DFT results

[r2SCAN+D3(BJ)] C10H6O6 (space group C2/c), at 4.5 GPa (remark: doubtful): harmonic mean of the directional hole effective masses = 1.614 m_e
[r²SCAN] Ga5N2P2As (space group Imm2) (remark: doubtful): harmonic mean of the directional hole effective masses = 0.231 m_e
[optB88-vdW] TiGeSi2O8 (space group P3): harmonic mean of the directional hole effective masses = 2.067 m_e
[PBEsol+D3] C4H9N7 (space group P2_1/m), under 8 GPa pressure (remark: doubtful): harmonic mean of the directional hole effective masses = 4.726 m_e
[LDA] AsS (arsenic monosulfide) (space group C2/c), under 4.5 GPa pressure: harmonic mean of the directional hole effective masses = 0.476 m_e
[r²SCAN] Mg2Be4Se3Te3 (space group P3m1), fixed Cd2Be4Se3Te3 cell: harmonic mean of the directional hole effective masses = 0.481 m_e
[rVV10] C6H11NO2 (space group Pna21), at 6 GPa (remark: doubtful): harmonic mean of the directional hole effective masses = 1.761 m_e
[SOGGA11] Al8P5As3 (space group Pm): harmonic mean of the directional hole effective masses = 0.307 m_e, total energy with respect to the Amm2 configuration with 38% unlike-atom pairs = -0.554 meV atom⁻¹
[r2SCAN+D3(BJ)] Ga3AlSe2S2 (space group P3m1): harmonic mean of the directional hole effective masses = 0.460 m_e
[GGA-PBEsol] CaMg5As4 (space group P-3m1), -1% biaxial strain in the (0001) plane: harmonic mean of the directional hole effective masses = 0.210 m_e, energy relative to the unstrained structure = 1.828 meV atom⁻¹, average in-plane stress (tensile positive) = -1.332 GPa
[AM05] LiTaO3 (lithium tantalate) (space group Cmmm): harmonic mean of the directional hole effective masses = 2.041 m_e
[GGA-PBEsol] In3Ga2P2As3 (space group Cm) (remark: doubtful: the gap is so narrow that the bands may be inverted): harmonic mean of the directional hole effective masses = 0.057 m_e
[r²SCAN] Zr4Rh4SbAs3 (space group P-43m), -0.75% [001] uniaxial strain: harmonic mean of the directional hole effective masses = 0.364 m_e, energy relative to the unstrained structure = 0.526 meV atom⁻¹, uniaxial stress σ (positive in tension) = -1.122 GPa
[WC] TlICl6 (space group R-3m) (remark: doubtful): harmonic mean of the directional hole effective masses = 1.615 m_e
[OFR2] Rb2AgRhCl6 (space group Fm-3m): harmonic mean of the directional hole effective masses = 2.566 m_e
[HLE16] monoclinic Ba2BiTaO6, ε_biax = +3% in the (010) plane, all other strains zero (remark: doubtful): harmonic mean of the directional hole effective masses = 0.500 m_e
[HSE] UNiCu4 intermetallic (space group F-43m) (remark: doubtful): harmonic mean of the directional hole effective masses = 2.479 m_e
[rSCAN] MgAgScSe3 (space group Cm), on the lattice of MgAgGaSe3 (remark: doubtful): harmonic mean of the directional hole effective masses = 1.167 m_e
[SCAN] LaYCu2O4 (space group P-3m1) (remark: doubtful): harmonic mean of the directional hole effective masses = 3.441 m_e
[LDA] tungsten aluminum oxide (WAlO4) (space group C2/m) (remark: doubtful): harmonic mean of the directional hole effective masses = 4.572 m_e
[r²SCAN] K2Se5 (potassium pentaselenide) (space group C2/m): harmonic mean of the directional hole effective masses = 0.467 m_e
[LDA] Pb3STeSe (space group C2/m) (remark: doubtful): harmonic mean of the directional hole effective masses = 0.123 m_e
[LAK] cesium indium molybdenum oxide (CsInMo2O8) (space group P-3m1) (remark: doubtful): harmonic mean of the directional hole effective masses = 3.557 m_e
[GGA-PBEsol] Y2S2Te (space group I4/mmm): harmonic mean of the directional hole effective masses = 0.298 m_e